Task: estimate the hybrid DFT (HSE06) result for Rb2HfIBr5 (space group #107).
Answer: computed least direct gap 3.70 eV, computed band gap with spin-orbit coupling 3.39 eV and computed least direct gap with spin-orbit coupling 3.39 eV

Task: estimate the DFT (r2SCAN) result for La2NbRh4As3 (space group #115).
Answer: states at the Fermi level 0.33 per eV per atom